[r2SCAN on HSE06 geometries] beta-gallium(III) oxide, substitutional rhodium impurity at the gallium site (Rh(Ga)), charge +1, spin 1/2, on the Ga site with 6 O at a mean 2.00 Å, about Cs symmetry, nucleus: Ga with 6 O at 1.92 to 2.13 Å, 3.12 Å from the atom with the most spin, mean of 2 alike (remark: the isotropic part lacks core polarization; in a test radical the isotropic part was over 25% off the all-electron value): isotropic ⁶⁹Ga hyperfine coupling a = 13.5 MHz, axial ⁶⁹Ga hyperfine coupling b (A∥ = a + 2b) = 1.10 MHz
[HSE06 hybrid DFT] wurtzite gallium nitride, calcium–fluorine complex (Ca(Ga)–F(i)), charge -1, spin 1/2, about C1 symmetry, nucleus: Ga with 4 N at 1.95 to 2.04 Å and 1 F at 2.00 Å, 2.04 Å from the atom with the most spin (remark: the isotropic part lacks core polarization): isotropic ⁶⁹Ga hyperfine coupling a = -54.2 MHz, axial ⁶⁹Ga hyperfine coupling b (A∥ = a + 2b) = -1.46 MHz
[PBEsol on HSE06 geometries] zinc-blende gallium arsenide (space group F-43m), nitrogen–sulfur complex (N(As)–S(As)), charge 0, spin 1/2, about Cs symmetry, nucleus: Ga with 1 N at 2.08 Å, 2 As at 2.55 Å and 1 S at 2.72 Å, with the most spin (remark: this charge is never the stable one; probably depends on the cell's size; the isotropic part lacks core polarization): isotropic ⁶⁹Ga hyperfine coupling a = 1667 MHz, axial ⁶⁹Ga hyperfine coupling b (A∥ = a + 2b) = 12.6 MHz
[DD-PBE0 on HSE06 geometries] zinc-blende GaP (space group F-43m), Zn on Ga's site next to a vacancy of P, charge +1, spin 1/2, about C3v symmetry, nucleus: Ga with 3 P at 2.32 Å, with the most spin, mean of 3 alike (remark: this charge is never the stable one; the isotropic part lacks core polarization): isotropic ⁶⁹Ga hyperfine coupling a = 117 MHz, axial ⁶⁹Ga hyperfine coupling b (A∥ = a + 2b) = 36.3 MHz